Computed values

When a film, in (110) orientation, of nickel(II) selenide (thickness: approx. 9 Å) is calculated with HSE12s, the density of states within about 0.2 eV of the Fermi level is 0.592 states/eV per atom.
When the (11-20) surface plane of InHf<sub>4</sub>C<sub>2</sub>Sb [P-6m2, hexagonal] (8.3 Å slab) is calculated with r2SCAN meta-GGA (remark: doubtful), the density of states within about 0.2 eV of the Fermi level is 0.478 states/eV per atom.
When the (001) surface plane of Ir<sub>3</sub>W [Pmmn, orthorhombic] (9.6 Å slab) is calculated with r2SCAN+SOC, the density of states within about 0.2 eV of the Fermi level is 0.897 states/eV per atom.
When the (110) surface plane of RhCrTi<sub>2</sub> [P4/mmm, tetragonal] (6.4 Å slab) is calculated with r2SCAN meta-GGA, the density of states within about 0.2 eV of the Fermi level is 0.774 states/eV per atom, the spin polarisation near the Fermi level is -51.21 % and the largest spin moment on one atom is 3.151 μB.
We ran GGA-PBEsol on the (101) surface plane of Pt<sub>4</sub>RhTa<sub>5</sub> [P4/mmm, tetragonal] (11.1 Å slab) and found that its density of states within about 0.2 eV of the Fermi level is 0.845 states/eV per atom.
When the (010) surface of IrTe5 [C2/m] (4.1 Å film) is calculated with DFT-LDA (remark: doubtful), the density of states within about 0.2 eV of the Fermi level is 0.333 states/eV per atom.
We ran MS1 on Rh<sub>3</sub>ScY<sub>2</sub> [P4/mmm, tetragonal] (remark: doubtful) and found that its density of states within about 0.2 eV of the Fermi level is 0.353 states/eV per atom.
When the (010) surface plane of MnP-type vanadium(II) sulfide (7.9 Å slab) is calculated with GGA-PBEsol, the density of states within about 0.2 eV of the Fermi level is 1.040 states/eV per atom.
We ran GGA-PBEsol on the (0001) surface plane of In<sub>2</sub>Pd<sub>4</sub>Ti<sub>3</sub> [P-3m1, trigonal] (8.5 Å slab) and found that its density of states within about 0.2 eV of the Fermi level is 0.849 states/eV per atom.
When the (100) surface plane of Ni<sub>2</sub>Co<sub>5</sub>Fe [I4/mmm, tetragonal] (6.9 Å slab) is calculated with r2SCAN+rVV10, the density of states within about 0.2 eV of the Fermi level is 0.883 states/eV per atom, the spin polarisation near the Fermi level is -69.26 % and the largest spin moment on one atom is 3.191 μB.
When the (11-20) surface of YHfN2 [R-3m] (6.5 Å film) is calculated with optB88-vdW, the density of states within about 0.2 eV of the Fermi level is 0.529 states/eV per atom.
When the (110) surface plane of Al<sub>2</sub>MnCr [P4mm, tetragonal] (4.1 Å slab) is calculated with r2SCAN+rVV10, the density of states within about 0.2 eV of the Fermi level is 0.673 states/eV per atom, the spin polarisation near the Fermi level is -23.72 % and the largest spin moment on one atom is 3.699 μB.
When the (10-10) surface of La6In2Al [P-62m] (7.3 Å film) is calculated with HSE12s, the density of states within about 0.2 eV of the Fermi level is 1.295 states/eV per atom.
We ran r2SCAN meta-GGA on the (010) surface of Zr2NiCu [P21/m] (6.2 Å film) and found that its density of states within about 0.2 eV of the Fermi level is 0.993 states/eV per atom.
When the (110) surface plane of AlAu<sub>2</sub> [Fm-3m, cubic] (17.0 Å slab) is calculated with r2SCAN meta-GGA, the density of states within about 0.2 eV of the Fermi level is 0.337 states/eV per atom.
When the (10-10) surface plane of Ni<sub>2</sub>RhTe<sub>6</sub> [P-31m, trigonal] (17.5 Å slab) is calculated with HSE06 hybrid DFT, the density of states within about 0.2 eV of the Fermi level is 0.350 states/eV per atom.
When the (001) surface plane of Pd<sub>4</sub>SrSi<sub>2</sub> [P4<sub>2</sub>/mnm, tetragonal] (3.8 Å slab) is calculated with HSE12s (remark: doubtful), the density of states within about 0.2 eV of the Fermi level is 0.540 states/eV per atom.
We ran r2SCAN+rVV10 on a 2D sheet of silicon monotelluride [P-3m1, trigonal] (4-layer-thick film) and found that its density of states within about 0.2 eV of the Fermi level is 0.101 states/eV per atom.
When SnFe<sub>2</sub>U<sub>2</sub> [P4/mbm, tetragonal] is calculated with GGA-PBEsol, the density of states within about 0.2 eV of the Fermi level is 0.866 states/eV per atom.
We ran GGA-PBEsol on the (100) surface plane of Pd<sub>6</sub>LaTe<sub>2</sub> [I4mm, tetragonal] (8.2 Å slab) and found that its density of states within about 0.2 eV of the Fermi level is 0.562 states/eV per atom.
When tungsten digermanide [I4/mmm, tetragonal] is calculated with DFT-LDA, the density of states within about 0.2 eV of the Fermi level is 0.288 states/eV per atom and the mean Fermi velocity is 4.548 10⁵ m/s.
When AlMn<sub>2</sub> [I4/mmm, tetragonal] is calculated with r2SCAN meta-GGA, the density of states within about 0.2 eV of the Fermi level is 0.915 states/eV per atom and the mean Fermi velocity is 2.252 10⁵ m/s.
We ran DFT-LDA on InZr<sub>5</sub> [Cmmm, orthorhombic] and found that its density of states within about 0.2 eV of the Fermi level is 1.183 states/eV per atom.
When the (110) surface of CrAu8 [I4/mmm] (12.2 Å film) is calculated with r2SCAN+rVV10, the density of states within about 0.2 eV of the Fermi level is 0.319 states/eV per atom, the spin polarisation near the Fermi level is 14.84 % and the largest spin moment on one atom is 3.938 μB.